Simulation summary

With optB88-vdW, we obtain for tantalum(V) oxide [Cmmm] (+2% equibiaxial strain in (100)) an energy relative to the unstrained structure of 16.65 meV/atom and a half-trace of the in-plane stress tensor (compression negative) of 9.017 GPa. With SevenNet-0+D3(BJ) (machine-learned potential), we obtain for HgZn5S4Se2 [Cm] (+0.5% biaxial strain in the (001) plane) an energy relative to the unstrained structure of 0.395 meV/atom and a half-trace of the in-plane stress tensor (compression negative) of 0.584 GPa. With vdW-DF-C09, we obtain for WO3 [Pm-3m] (-3% uniaxial strain along [110], other dimensions held) an energy relative to the unstrained structure of 17.36 meV/atom and a uniaxial stress (+ tensile, − compressive) of -13.64 GPa. With r2SCAN meta-GGA, we obtain for Al10 Nb1 W1 [P312] (+2% equibiaxial strain in (0001)) an energy relative to the unstrained structure of 10.07 meV/atom and a half-trace of the in-plane stress tensor (compression negative) of 4.947 GPa. Calculations on O4 Ta1 V1 [Cmmm] (-0.8% equibiaxial strain in (001)) with MACE-MPA-0 (machine-learned potential) yield an energy relative to the unstrained structure of 1.291 meV/atom and a half-trace of the in-plane stress tensor (compression negative) of -2.276 GPa. Calculations on Br1 Cd1 Cs1 I2 [Pmmm] ([010] axis strained by +2.4%, remaining dimensions unchanged) with PET-MAD-S 1.6 (machine-learned potential) yield an energy relative to the unstrained structure of 3.066 meV/atom and a uniaxial stress (+ tensile, − compressive) of 1.004 GPa. Calculations on pyrite-type ruthenium disulphide (+1.5% (001) biaxial strain, out-of-plane dimension fixed) with PET-OMat-S (machine-learned potential) yield an energy relative to the unstrained structure of 9.126 meV/atom and a half-trace of the in-plane stress tensor (compression negative) of 6.296 GPa. With MACE-MPA-0 (machine-learned potential), we obtain for CaMnAsBi [I4/mmm] (+1.5% biaxial strain in the (001) plane) an energy relative to the unstrained structure of 2.987 meV/atom and a half-trace of the in-plane stress tensor (compression negative) of 1.237 GPa. With SevenNet-l3i5 (machine-learned potential), we obtain for Ga1 Lu1 O3 [P63/mmc] (strained +0.75% in shear between [0001] and [11-20]) an energy relative to the unstrained structure of 0.225 meV/atom and a τ_shear of 0.791 GPa. With PET-OMat-S (machine-learned potential), we obtain for a sheet of lead(II) selenide (uniaxially strained in-plane by +0.5%, normal to a shortest lattice vector) an energy relative to the unstrained structure of 0.108 meV/atom and a 2D uniaxial stress σ (positive in tension) of 0.147 N/m. Calculations on chalcopyrite copper indium ditelluride (+1.5% equibiaxial strain in (110)) with DFT (PBE) yield an energy relative to the unstrained structure of 3.309 meV/atom and a half-trace of the in-plane stress tensor (compression negative) of 1.170 GPa. Calculations on C2 Hf1 N3 Ti4 [R3m] (-0.5% equibiaxial strain in (0001)) with GFN1-xTB (tight binding) yield an energy relative to the unstrained structure of 0.471 meV/atom and a half-trace of the in-plane stress tensor (compression negative) of -2.258 GPa. Calculations on Co3 Mn1 [Pm-3m] (+1% (001) biaxial strain, out-of-plane dimension fixed) with MACE-MPA-0 (machine-learned potential) yield an energy relative to the unstrained structure of 2.121 meV/atom and a half-trace of the in-plane stress tensor (compression negative) of 2.976 GPa. With DFT (PBEsol), we obtain for chalcopyrite BeGeP2 (uniaxial strain ε = -3% along [001]) an energy relative to the unstrained structure of 6.175 meV/atom and a uniaxial stress (+ tensile, − compressive) of -3.647 GPa. With DFT (PBEsol), we obtain for SnSiO4 [P2] (+1.5% uniaxial strain along [100]) an energy relative to the unstrained structure of 0.647 meV/atom and a uniaxial stress (+ tensile, − compressive) of 1.014 GPa. Calculations on Nd2CuO4 [I4/mmm] (+0.75% biaxial strain in the (001) plane) with CHGNet 0.3.0 (machine-learned potential) yield an energy relative to the unstrained structure of 1.322 meV/atom and a half-trace of the in-plane stress tensor (compression negative) of 2.065 GPa. With rigid-ion Morse (force field), we obtain for Ba2 O6 Sn1 Ti1 [Fm-3m] (+2% (001) biaxial strain, out-of-plane dimension fixed) an energy relative to the unstrained structure of 11.13 meV/atom and a half-trace of the in-plane stress tensor (compression negative) of 6.291 GPa. With MACE-MPA-0 (machine-learned potential), we obtain for magnesium silver antimonide [F-43m] (+2.4% equibiaxial strain in (001)) an energy relative to the unstrained structure of 3.553 meV/atom and a half-trace of the in-plane stress tensor (compression negative) of 0.985 GPa. With DFT-LDA, we obtain for Ge3 Sn1 [P3m1] (uniaxial strain ε = -2.4% along [0001]) an energy relative to the unstrained structure of 5.677 meV/atom and a uniaxial stress (+ tensile, − compressive) of -2.982 GPa. Calculations on In2Al4AsPSb4 [P3m1] (+2.25% shear strain between [1-100] and [11-20]) with r2SCAN meta-GGA (remark: doubtful: it includes the strain energy of another functional's geometry) yield an energy relative to the unstrained structure of 1.187 meV/atom. With DFT (PBE), we obtain for Mg1 Te2 Zn1 [P-4m2] (+3% equibiaxial strain in (001)) an energy relative to the unstrained structure of 7.650 meV/atom and a half-trace of the in-plane stress tensor (compression negative) of 1.284 GPa. With GFN1-xTB (tight binding), we obtain for hexagonal close-packed ruthenium metal (-2.4% equibiaxial strain in (11-20)) an energy relative to the unstrained structure of 26.66 meV/atom and a half-trace of the in-plane stress tensor (compression negative) of -13.21 GPa. With EAM (force field), we obtain for W4Mo3 [Fmm2] (+1% uniaxial strain along [010]) an energy relative to the unstrained structure of 1.796 meV/atom and a uniaxial stress (+ tensile, − compressive) of 3.646 GPa. Calculations on Nb1 O4 Ti1 [I-4m2] ([100] axis strained by +1.5%, remaining dimensions unchanged) with MACE-MPA-0 (machine-learned potential) yield an energy relative to the unstrained structure of 1.958 meV/atom and a uniaxial stress (+ tensile, − compressive) of 3.269 GPa. Calculations on CsCl-type rubidium iodide (-2% equibiaxial strain in (001)) with PET-MAD-S 1.6+D3(BJ) (machine-learned potential) yield an energy relative to the unstrained structure of 4.179 meV/atom and a half-trace of the in-plane stress tensor (compression negative) of -0.813 GPa. Calculations on Nb1 O5 Ta1 [Pm] (uniaxial strain ε = -1% along [100]) with DFT (PBEsol) yield an energy relative to the unstrained structure of 1.105 meV/atom and a uniaxial stress (+ tensile, − compressive) of -2.401 GPa. Calculations on Al1 As6 Ga7 P2 [R3] (+2.4% equibiaxial strain in (0001)) with DFT (PBEsol) yield an energy relative to the unstrained structure of 10.64 meV/atom and a half-trace of the in-plane stress tensor (compression negative) of 3.453 GPa. Calculations on dicalcium stannide [Pnma] (strained +2.25% in shear between [010] and [100]) with r2SCAN meta-GGA yield an energy relative to the unstrained structure of 1.455 meV/atom and a τ_shear of 0.638 GPa. With optB88-vdW, we obtain for Pb4 S3 Se1 [R-3m] (-1% equibiaxial strain in (0001)) an energy relative to the unstrained structure of 1.413 meV/atom and a half-trace of the in-plane stress tensor (compression negative) of -0.802 GPa. With DFT (PBEsol), we obtain for Lu2Si2O7 [Fd-3m] (+1% uniaxial strain along [110]) an energy relative to the unstrained structure of 0.990 meV/atom and a uniaxial stress (+ tensile, − compressive) of 3.376 GPa. With PET-MAD-S 1.6 (machine-learned potential), we obtain for AlB2-type yttrium diboride (+2% (0001) biaxial strain, out-of-plane dimension fixed) an energy relative to the unstrained structure of 10.87 meV/atom and a half-trace of the in-plane stress tensor (compression negative) of 6.916 GPa. Calculations on Ir1 Zr2 [I4/mcm] (+1% (001) biaxial strain, out-of-plane dimension fixed) with PET-MAD-S 1.6 (machine-learned potential) yield an energy relative to the unstrained structure of 4.247 meV/atom and a half-trace of the in-plane stress tensor (compression negative) of 3.280 GPa.